Formula  System  Method  Remark  Greatest recoil energy of any of the slab's Cl atoms [eV]
chlorinated monoclinic HfO2(-111), with 2.3 terminal Cl and 6.9 bridging Cl per nm²  one impact of a neutral 25 eV Ar atom, incident along the normal, aimed at a point 0.1 Å from the highest Hf atom, on a line that passes 0.10 Å from Hf at the top and 1.27 Å from O 1.5 Å below the top, slab at 0 K  r²SCAN molecular dynamics  one trajectory, not a mean  1.83